First-principles data

According to r2SCAN, Ta₂ZrC₂ in R-3m, #166 has a formation energy of -0.82 eV per atom. According to HSEsol, In2ZrSe3 in P21/m has a volume of 26.7 Å³ per atom. At the r2SCAN level, the (0 0 1) calcium thioaluminate surface in Fddd, #70 shows a surface energy of 0.46 J/m². At the r²SCAN+U level, chromium niobate in C2/m, #12 shows a net magnetic moment of 0.00 μB per atom. According to Boltzmann equation in r²SCAN, with Ca's mass set to 137.3, CaTiB₂O₆ in R-3, #148 (temperature: 300, mass of: Ca, mass: 137.3) has a share of the lattice thermal conductivity that is tunnelling between modes at 300 K by the Boltzmann equation in r2SCAN, with one element's mass changed of 4.30 %, a share of the heat-carrying phonons' scattering that is by four-phonon collisions at 300 K by the Boltzmann equation in r2SCAN, with one element's mass changed of 6.6 %, a free path beyond which half of the heat is carried at 300 K by the Boltzmann equation in r2SCAN, with one element's mass changed of 41.4 nm, a lattice thermal conductivity along a at 300 K by the Boltzmann equation in r2SCAN, with one element's mass changed of 7.93 W/(m K), a lattice thermal conductivity along b at 300 K by the Boltzmann equation in r2SCAN, with one element's mass changed of 7.93 W/(m K) and a lattice thermal conductivity along c at 300 K by the Boltzmann equation in r2SCAN, with one element's mass changed of 5.24 W/(m K). According to r²SCANh, SnTi₂CaO₆ in Amm2, #38 has a calculated least direct gap of 2.70 eV, a calculated band gap with spin-orbit coupling of 2.70 eV, a density of 4.56 g/cm³ and an energy above competing phases of 46 meV/atom. At the r²SCAN+rVV10 level, Bi₃SeS₃ in P2₁/m, #11 shows a formation energy of -0.31 eV per atom. According to r²SCAN+rVV10, without spin-orbit coupling, averaged at 300 K, over all directions, InSb₃Se₆ in P2₁/m, #11 has a mean hole mass of 1.54 mₑ. According to a fit to the RPA's screening (on r²SCAN's bands), Cd₂HgMgSe₄ in I-42m, #121 has an inverse range of the screening of 1.15 Å⁻¹. According to r2SCAN, Zr₃Te in I-4, #82 has a volume of 23.0 Å³ per atom. At the r2SCAN level, CaBe2As2 in P-3m1 shows a density of 3.91 g/cm³, an energy above competing phases of -106 meV/atom and a cohesive energy of 3.84 eV/atom. At the PBEsol level, cubic perovskite barium bismuthate (wavelength: 633, thickness: 10) shows a least plasma energy over polarisations of 4.01 eV, a ratio of the second-greatest to the greatest of the three principal plasma energies of 1, a width of the clear window above the lowest plasmon of 0.72 eV, a reflectance at 633 nm of 3 %, a plasmonic quality −ε1/ε2 at 633 nm of 0.00 and a lightness L* of 37.